Computed values

Within CCSD(T)//PBE0-D3(BJ), the gas-phase reaction SeHCl → SeH + Cl is found to have a ΔH_diss(298 K) of the bond of 239.0 kJ mol⁻¹.

Within CCSD(T)//PBE0-D3(BJ), the gas-phase reaction ReO3Cl → ReO3 + Cl is found to have a ΔH_diss(298 K) of the bond of 397.8 kJ mol⁻¹.

the gas-phase reaction SbCl3(PMe3) → SbCl3 + PMe3 was studied in ωB97M-V//PBE0-D3(BJ) (remark: not checked against measurements), where its ΔH_diss(298 K) of the bond equals 50.4 kJ mol⁻¹, its free energy change ΔG for the reaction at 298 K, 1 bar equals 2 kJ mol⁻¹, its free energy change ΔG for the reaction at 500 K, 1 bar equals -34 kJ mol⁻¹ and its free energy change ΔG for the reaction at 700 K, 1 bar equals -69 kJ mol⁻¹.

Within PBE0-D3(BJ), the gas-phase reaction SiCl2(OiPr)2 → SiCl2(OiPr) + OiPr (remark: not checked against measurements) is found to have a ΔH_diss(298 K) of the bond of 478.8 kJ mol⁻¹ and a ΔS of reaction at T = 298 K and p = 1 bar of 211 J/(mol K).

the gas-phase reaction As(vinyl)3 → As(vinyl)2 + vinyl was studied in CCSD(T)//PBE0-D3(BJ) (remark: not checked against measurements), where its ΔH_diss(298 K) of the bond equals 282.4 kJ mol⁻¹.

the gas-phase reaction BCl(OH)2 → B(OH)2 + Cl was studied in r2SCAN-D4//PBE0-D3(BJ) (remark: not checked against measurements), where its ΔH_diss(298 K) of the bond equals 497.9 kJ mol⁻¹.

Within CCSD(T)//PBE0-D3(BJ), the gas-phase reaction MoO2Br2 → MoO2Br + Br is found to have a ΔH_diss(298 K) of the bond of 346.5 kJ mol⁻¹.

the gas-phase reaction Al(SiMe3)3 → Al(SiMe3)2 + SiMe3 was studied in ωB97M(2)//PBE0-D3(BJ) (remark: not checked against measurements), where its ΔH_diss(298 K) of the bond equals 278.8 kJ mol⁻¹.

Within r2SCAN-D4//PBE0-D3(BJ), the gas-phase reaction GeCl4(AsH3) → GeCl4 + AsH3 (remark: not checked against measurements; a ligand is only loosely held) is found to have a ΔH_diss(298 K) of the bond of 2.1 kJ mol⁻¹.

the gas-phase reaction SnMe3(OtBu) → SnMe2(OtBu) + Me was studied in PBE0-D3(BJ), where its ΔH_diss(298 K) of the bond equals 277.6 kJ mol⁻¹ and its ΔS of reaction at T = 298 K and p = 1 bar equals 161 J/(mol K).

Within CCSD(T)//PBE0-D3(BJ), the gas-phase reaction NbPhCl4 → NbCl4 + Ph (remark: not checked against measurements) is found to have a ΔH_diss(298 K) of the bond of 211.6 kJ mol⁻¹.

Within CCSD(T)//PBE0-D3(BJ), the gas-phase reaction InMe2I → InMeI + Me (remark: not checked against measurements) is found to have a ΔH_diss(298 K) of the bond of 256.3 kJ mol⁻¹.

the gas-phase reaction GaEt3(NH2Me) → GaEt3 + MeNH2 was studied in PBE0-D3(BJ) (remark: this method missed its lab check), where its ΔH_diss(298 K) of the bond equals 79.0 kJ mol⁻¹ and its ΔS of reaction at T = 298 K and p = 1 bar equals 164 J/(mol K).

Within PBE0-D3(BJ), the gas-phase reaction AlH2(OMe) → AlH(OMe) + H (remark: not checked against measurements) is found to have a ΔH_diss(298 K) of the bond of 332.5 kJ mol⁻¹ and a ΔS of reaction at T = 298 K and p = 1 bar of 117 J/(mol K).

Within r2SCAN-D4//PBE0-D3(BJ), the gas-phase reaction SiCl4(NMe3) → SiCl4 + NMe3 (remark: not checked against measurements; a ligand is only loosely held) is found to have a ΔH_diss(298 K) of the bond of 16.3 kJ mol⁻¹.

Within ωB97M-V//PBE0-D3(BJ), the gas-phase reaction ReF5 → ReF4 + F is found to have a ΔH_diss(298 K) of the bond of 382.4 kJ mol⁻¹, a free energy change ΔG for the reaction at 298 K, 1 bar of 342 kJ mol⁻¹, a free energy change ΔG for the reaction at 500 K, 1 bar of 315 kJ mol⁻¹ and a free energy change ΔG for the reaction at 700 K, 1 bar of 288 kJ mol⁻¹.

Within ωB97M(2)//PBE0-D3(BJ), the gas-phase reaction BMe(NH2)2 → BMe(NH2) + NH2 (remark: not checked against measurements) is found to have a ΔH_diss(298 K) of the bond of 537.9 kJ mol⁻¹.

the gas-phase reaction Mo(CO)5(thf) → Mo(CO)4(thf) + CO (thf: tetrahydrofuran) was studied in r2SCAN-D4//PBE0-D3(BJ) (remark: this method missed its lab check), where its ΔH_diss(298 K) of the bond equals 153.5 kJ mol⁻¹.

the gas-phase reaction Nb(NtBu)Et3 → Nb(NtBu)Et2 + Et was studied in r2SCAN-D4//PBE0-D3(BJ) (remark: not checked against measurements), where its ΔH_diss(298 K) of the bond equals 251.0 kJ mol⁻¹.

Within r2SCAN-D4//PBE0-D3(BJ), the gas-phase reaction Rh(hfac)(C2H4)2 → Rh(hfac)(C2H4) + C2H4 (hfac: hexafluoroacetylacetonato) (remark: not checked against measurements) is found to have a ΔH_diss(298 K) of the bond of 191.9 kJ mol⁻¹.

Within PBE0-D3(BJ), the gas-phase reaction Hf(tBu)Cl3 → HfCl3 + tBu (remark: not checked against measurements) is found to have a ΔH_diss(298 K) of the bond of 265.3 kJ mol⁻¹ and a ΔS of reaction at T = 298 K and p = 1 bar of 189 J/(mol K).

the gas-phase reaction GeCl3(NiPr2) → GeCl3 + NiPr2 was studied in ωB97M-V//PBE0-D3(BJ) (remark: not checked against measurements), where its ΔH_diss(298 K) of the bond equals 293.4 kJ mol⁻¹, its free energy change ΔG for the reaction at 298 K, 1 bar equals 234 kJ mol⁻¹, its free energy change ΔG for the reaction at 500 K, 1 bar equals 192 kJ mol⁻¹ and its free energy change ΔG for the reaction at 700 K, 1 bar equals 151 kJ mol⁻¹.

Within CCSD(T)//PBE0-D3(BJ), the gas-phase reaction ZrCl4(NH2Me) → ZrCl4 + MeNH2 (remark: not checked against measurements) is found to have a ΔH_diss(298 K) of the bond of 107.5 kJ mol⁻¹.

Within PBE0-D3(BJ), the gas-phase reaction TaF4(OH) → TaF4 + OH (remark: not checked against measurements) is found to have a ΔH_diss(298 K) of the bond of 470.3 kJ mol⁻¹ and a ΔS of reaction at T = 298 K and p = 1 bar of 152 J/(mol K).